Calculated properties

crystal; space group; method; result
RbAlS2; C2/c; HSE06+BSE; "reflectance at 589 nm 11.77 %; refractive index at 589 nm 2.045"
V₅RhZn₂; P4̄m2; PBEsol; "reflectance at 589 nm 61.64 %; refractive index at 589 nm 3.460; extinction coefficient at 589 nm 4.024; refractive index at 193 nm 1.026; extinction coefficient at 193 nm 2.227"